{"formula": "Zr4GeAs", "sg": "#124", "xc": "r2SCAN", "n(As 4s) per atom summed over filled states": 1.5, "occupied As 4s band centre relative to E_F [eV]": -12.13, "n(As 4p) per atom summed over filled states": 3.6, "occupied As 4p band centre relative to E_F [eV]": -4.34}
{"formula": "Bi3(O2)(PO4)3", "sg": "#5", "xc": "r2SCAN", "n(Bi 6s) per atom summed over filled states": 1.9, "centroid of the occupied Bi 6s PDOS (E_VBM = 0) [eV]": -7.80, "n(Bi 6p) per atom summed over filled states": 1.2, "centroid of the occupied Bi 6p PDOS (E_VBM = 0) [eV]": -4.36, "n(P 3p) per atom summed over filled states": 1.0, "centroid of the occupied P 3p PDOS (E_VBM = 0) [eV]": -5.01}